Computed values

| Formula | Space group | System | Functional | E_surf [J m-2] |
|---|---|---|---|---|
| SnSc3B | Pm-3m | (310) surface plane | DFT (PBEsol) | 1.74 |
| Rh2Y | P63/mmc | (20-23) surface plane | r2SCAN+rVV10 | 2.18 |